Simulation summary

| Compound | Symmetry | Case | Theory | Calculated band gap [eV] |
|---|---|---|---|---|
| monoclinic Zr2PtS4Se2 | C2/m, no. 12 | - | HSE06+D3(BJ) | 0.8 |
| trigonal RbNaTeCl6 | P312, no. 149 | uniaxially strained by -3.6% along [1-100] | TASK | 3.9 |
| tetragonal Re3Si4 | I4/mmm, no. 139 | - | HSE06 | 0.0 |
| Rb4AuCl3 | Cmmm | on the lattice of Rb4AuBr3 | r2SCAN0 | 4.8 |